tetragonal ordered MgTe0.75Se0.25 in P-4m2, hydrogen interstitial by the study of a defect in DD-RSH-CAM (with r2SCAN+rVV10's lattice and size correction) -> DD-RSH-CAM acceptor ionisation energy of the defect, measured from the valence band edge 1.86 eV, DD-RSH-CAM depth of the defect's deepest level from the nearer band edge 1.86 eV, DD-RSH-CAM donor level of H_i below the conduction band minimum 1.89 eV, DD-RSH-CAM defect formation energy of the +1 hydrogen interstitial at the valence band edge (relative to gaseous H2) 0.01 eV
monoclinic ZnCa5O6 in C2/m, hydrogen interstitial by the study of a defect in DD-RSH-CAM (with r2SCAN's lattice and size correction) -> DD-RSH-CAM acceptor ionisation energy of the defect, measured from the valence band edge 4.88 eV, DD-RSH-CAM depth of the defect's deepest level from the nearer band edge 1.71 eV, DD-RSH-CAM donor level of H_i below the conduction band minimum 1.71 eV, DD-RSH-CAM defect formation energy of the +1 hydrogen interstitial at the valence band edge (relative to gaseous H2) -2.97 eV
smirnite (Bi2O5Te), hydrogen interstitial by the study of a defect in DD-RSH-CAM (with r2SCAN+rVV10's lattice and size correction) -> DD-RSH-CAM acceptor ionisation energy of the defect, measured from the valence band edge 3.65 eV, DD-RSH-CAM depth of the defect's deepest level from the nearer band edge 0.43 eV, DD-RSH-CAM donor level of H_i below the conduction band minimum 0.43 eV, DD-RSH-CAM defect formation energy of the +1 hydrogen interstitial at the valence band edge (relative to gaseous H2) -2.35 eV
InAlO3 in Pna21, interstitial H by the study of a defect in DD-RSH-CAM (with r2SCAN's lattice and size correction) -> DD-RSH-CAM acceptor ionisation energy of the defect, measured from the valence band edge 5.58 eV, DD-RSH-CAM depth of the defect's deepest level from the nearer band edge 0.15 eV, DD-RSH-CAM donor level of H_i below the conduction band minimum 0.15 eV, DD-RSH-CAM defect formation energy of the +1 hydrogen interstitial at the valence band edge (relative to gaseous H2) -3.67 eV
monoclinic Sn5O6 in P21/c, hydrogen interstitial by the study of a defect in DD-RSH-CAM (with r2SCAN+rVV10's lattice and size correction) -> DD-RSH-CAM acceptor ionisation energy of the defect, measured from the valence band edge 2.05 eV, DD-RSH-CAM depth of the defect's deepest level from the nearer band edge 0.45 eV, DD-RSH-CAM donor level of H_i below the conduction band minimum 0.45 eV, DD-RSH-CAM defect formation energy of the +1 hydrogen interstitial at the valence band edge (relative to gaseous H2) -0.45 eV
monoclinic LiTeO2Br in P21/m, hydrogen interstitial by the study of a defect in DD-RSH-CAM (on r2SCAN+rVV10's structures) -> DD-RSH-CAM acceptor ionisation energy of the defect, measured from the valence band edge 2.77 eV, DD-RSH-CAM depth of the defect's deepest level from the nearer band edge 1.52 eV, DD-RSH-CAM donor level of H_i below the conduction band minimum 1.52 eV
chalcopyrite AlCuS2 in I-42d, magnesium on the aluminum site by the study of a defect in DD-RSH-CAM (with r2SCAN+rVV10's lattice and size correction) -> DD-RSH-CAM acceptor ionisation energy of the defect, measured from the valence band edge 1.41 eV, DD-RSH-CAM depth of the defect's deepest level from the nearer band edge 1.41 eV
trigonal AlSiCN in P3m1, beryllium on the aluminum site by the study of a defect in DD-RSH-CAM (with r2SCAN+rVV10's lattice and size correction) -> DD-RSH-CAM acceptor ionisation energy of the defect, measured from the valence band edge 1.06 eV, DD-RSH-CAM depth of the defect's deepest level from the nearer band edge 1.06 eV
β-MgCl2 in P-3m1, vacancy on the chlorine sublattice by the study of a defect in DD-RSH-CAM (with r2SCAN+rVV10's lattice and size correction) -> DD-RSH-CAM acceptor ionisation energy of the defect, measured from the valence band edge 6.57 eV, DD-RSH-CAM depth of the defect's deepest level from the nearer band edge 2.97 eV, anion vacancy donor level below the conduction band minimum (DD-RSH-CAM) 2.97 eV
cubic ordered GaAs0.25P0.75 in P-43m, vacancy on the phosphorus sublattice by the study of a defect in DD-RSH-CAM (with r2SCAN's lattice and size correction) -> DD-RSH-CAM acceptor ionisation energy of the defect, measured from the valence band edge 0.90 eV, distance of the deepest anion-vacancy transition level from the closest band edge in DD-RSH-CAM 0.90 eV, DD-RSH-CAM donor ionization energy 1.07 eV
monoclinic TiBiSrO3F3 in Pc, hydrogen interstitial by the study of a defect in DD-RSH-CAM (with r2SCAN+rVV10's lattice and size correction) -> DD-RSH-CAM acceptor ionisation energy of the defect, measured from the valence band edge 5.85 eV
kesterite SnBeCu2S4, vacancy on the sulfur sublattice by the study of a defect in DD-RSH-CAM (with r2SCAN's lattice and size correction) -> DD-RSH-CAM acceptor ionisation energy of the defect, measured from the valence band edge 2.29 eV, distance of the deepest anion-vacancy transition level from the closest band edge in DD-RSH-CAM 0.26 eV
monoclinic AlGa11O18 in Cm, hydrogen interstitial by the study of a defect in DD-RSH-CAM (with r2SCAN+rVV10's lattice and size correction) -> DD-RSH-CAM acceptor ionisation energy of the defect, measured from the valence band edge 5.53 eV, DD-RSH-CAM depth of the defect's deepest level from the nearer band edge 0.47 eV, DD-RSH-CAM donor level of H_i below the conduction band minimum 0.47 eV, DD-RSH-CAM defect formation energy of the +1 hydrogen interstitial at the valence band edge (relative to gaseous H2) -3.44 eV
LiCaP in Pnma, interstitial H by the study of a defect in DD-RSH-CAM (with r2SCAN's lattice and size correction) -> DD-RSH-CAM acceptor ionisation energy of the defect, measured from the valence band edge 1.01 eV, DD-RSH-CAM depth of the defect's deepest level from the nearer band edge 1.01 eV, DD-RSH-CAM donor level of H_i below the conduction band minimum 1.25 eV, DD-RSH-CAM defect formation energy of the +1 hydrogen interstitial at the valence band edge (relative to gaseous H2) 0.55 eV
monoclinic AgCsSiTe3 in C2/m, vacancy on the silver sublattice by the study of a defect in DD-RSH-CAM (with r2SCAN+rVV10's lattice and size correction) -> DD-RSH-CAM acceptor ionisation energy of the defect, measured from the valence band edge 0.62 eV, DD-RSH-CAM depth of the defect's deepest level from the nearer band edge 0.62 eV
monoclinic PdHgO2 in C2/m, vacancy on the oxygen sublattice by the study of a defect in DD-RSH-CAM (with r2SCAN+rVV10's lattice and size correction) -> DD-RSH-CAM acceptor ionisation energy of the defect, measured from the valence band edge 1.83 eV, distance of the deepest anion-vacancy transition level from the closest band edge in DD-RSH-CAM 0.53 eV